{"compound": "HfO2", "space_group": "Pca21", "system": "C on O's site, on the O site with 4 Hf neighbours at a mean 2.18 Å, net spin 1 μB at charge -1 and 0 μB at charge -2", "method": "HISS", "remark": "such values missed their lab check", "vertical emission energy if radiative (electron capture at charge -1) [eV]": 2.00, "vertical photoionization energy (electron release from charge -2) [eV]": 4.28, "vertical emission energy if radiative (hole capture at charge -2) [eV]": 2.69, "vertical photoionization energy (hole release from charge -1) [eV]": 4.97}